Within LMBJ, magnesium boron nitride (Mg3BN3) [P4/mmm] (remark: doubtful) is found to have a hole effective mass mh* harmonically averaged over directions of 1.021 m_0.